First-principles data

## zinc-blende GaAs in F-43m, As on Ga's site next to Sn on Ga's site, charge 0, spin 1/2, about Cs symmetry, nucleus: As with 2 Ga at 2.45 Å and 1 Sn at 2.57 Å, 3.24 Å from the atom with the most spin
HSE results
eQV_zz/h at the ⁷⁵As nucleus: 99.4 MHz
asymmetry parameter of the electric-field-gradient (EFG) tensor: 0.49
Voronoi spin population of the atom: 0.025 electrons
PAW-sphere s spin population of the atom: 0.004 electrons
local p-channel spin population (PAW-sphere projection): 0.004 electrons
integrated d spin density inside the atomic PAW sphere: 0.001 electrons